Formula  Symmetry  Case  Functional  Remark  Result
PtSi (platinum silicide)  Pnma  (011) slab, outer planes as cut: Si2/Si2/Pt2/Pt2 at depths of 0.0/1.0/1.9/2.2 Å, axes: 5.7 × 3.6 × 6.0 Å  r2SCAN+rVV10//rev-vdW-DF2  not checked against measurements; the surface reconstructs far from this termination  surface energy (at mid-range chemical potentials) 1.99 J m⁻²
low-density non-crystalline InGaZnO4 (mass density 4.75 g/cm³)  -  O atom (bonded to 1 In, 1 Ga and 2 Zn; 3.91 Å from the defect) at an O vacancy (charge +2; the missing O was bonded to 1 In, 1 Ga and 1 Zn; nearest metals Ga at 2.1 Å, In at 2.5 Å, Zn at 2.5 Å, In at 3.3 Å and Ga at 3.4 Å)  DFT (r2SCAN)  not checked against measurements; a learned potential made the glass; without the cell's charged background, about 0.2 eV higher per unit of positive charge; with the core hole its sign may differ  O 1s BE shift (initial state only) vs. mean O BE of the defect-free film 0.30 eV; O 1s binding energy shift in the initial-state approximation, relative to the same atom without the defect 0.27 eV
gas-phase dissociation Cu(OMe)2 → Cu(OMe) + OCH3  -  -  CCSD(T)//ωB97X-D3(BJ)  not checked against measurements  bond dissociation energy at 0 K 2.56 eV
Zn impurity at the fcc Cu Σ9 (221)[1-10] symmetric tilt GB  -  substitutional (Cu replaced), solute loading 1.3 atoms per nm²  r2SCAN + Landauer transport  this method missed its lab check on pure metals' clean boundaries; may not be converged  solute-induced increase in specific grain boundary resistance -0.006 fΩ m²; area-specific resistance 0.243 fΩ m²; mean reflection coefficient for electrons 21.7 %; Landauer conductance per unit area 0.8922 ×10¹⁵ S/m²
the reaction BH3* → BH2* + H* on Ru(0001) precovered with 11.8 F per nm²  -  1.02 nm² cell  RPBE//rev-vdW-DF2  the barrier may be too high, as the path starts above the reactants' lowest state; any barrier to entering the layer is left out  apparent activation barrier, referenced to the gas-phase reactant 0.93 eV
near-interface V_N in a SiO2/Si3N4 stack  -  3-coordinated site (all Si) in amorphous Si3N4, 6.2 Å away from interface 2  DFT (r2SCAN)  one site in one model; a nearby site is lower; a lower state of another sort isn't counted; the same calculation in HSE06 missed its lab check  Fermi level above the amorphous Si3N4 VBM at which charge states +1 and 0 have equal formation energy 1.04 eV
SiI4 on Ni-terminated δ-Ni2Si(100), axes b < a < c  -  -  RPBE//rev-vdW-DF2  the same calculation in rev-vdW-DF2 missed its lab check; some starts fell apart, so it may be short-lived  surface binding energy of the adsorbate, E_b (negative if bound) -0.63 eV; formation energy w.r.t. HI(g) + SiH4(g) + H2(g) -2.95 eV
4H-SiC  P63mc  vacancy of C next to a vacancy of Si, 4H polytype, charge 0, spin 1, on the hexagonal site of Si and the quasi-cubic site of C, about Cs symmetry, nucleus: Si with 4 C at 1.83 to 1.91 Å, 1.83 Å from the atom with the most spin, mean of 2 alike, the highest in isotropic coupling's size of 3 such  DD-PBE0 on HSE06 geometries  the ground state is unsure  atomic spin population (Voronoi partitioning) 0.008 electrons